Calculations on Tb(SeO3)Cl (space group Pnma) (at 300 K) with r2SCAN yield a κ$_{L}$,a of 1.1 W/(m·K), a LTC along the b-axis of 3.3 W/(m·K) and a c-axis phonon thermal conductivity k$_{ph}$ of 1.8 W/(m·K). Calculations on manganese iron tungsten oxide (Mn$_{2}$FeWO$_{6}$) (space group P1, triclinic) (T = 300 K) with r²SCAN+U yield a phonon thermal conductivity (κ$_{ph}$) of 3.2 W/(m·K), a κ$_{L}$ (isotopically pure) of 3.2 W/(m·K), a lattice thermal conductivity including grain-boundary scattering (100 nm grains) of 2.3 W/(m·K), a lattice thermal diffusivity of 1.1 mm²/s, an isochoric heat capacity Cv of 2.91 MJ/(m³ K) and a heat-capacity-weighted anharmonic linewidth-to-frequency ratio in percent of 4.1. Calculations on zinc hafnium nitride (ZnHfN$_{2}$) (space group P3m1, trigonal) (T = 600 K) with r2SCAN yield a phonon thermal conductivity (κ$_{ph}$) of 4.0 W/(m·K), a κ$_{L}$ (isotopically pure) of 4.1 W/(m·K), a lattice thermal conductivity including grain-boundary scattering (100 nm grains) of 3.2 W/(m·K), a lattice thermal diffusivity of 1.3 mm²/s, an isochoric heat capacity Cv of 3.20 MJ/(m³ K) and a heat-capacity-weighted anharmonic linewidth-to-frequency ratio in percent of 7.5. With r2SCAN, we obtain for ZrMgTeO$_{6}$ (space group P$\bar{3}$1c, trigonal) (T = 600 K) a phonon thermal conductivity (κ$_{ph}$) of 2.3 W/(m·K), a κ$_{L}$ (isotopically pure) of 2.3 W/(m·K), a lattice thermal conductivity including grain-boundary scattering (100 nm grains) of 2.0 W/(m·K), a lattice thermal diffusivity of 0.72 mm²/s, an isochoric heat capacity Cv of 3.17 MJ/(m³ K) and a heat-capacity-weighted anharmonic linewidth-to-frequency ratio in percent of 5.5.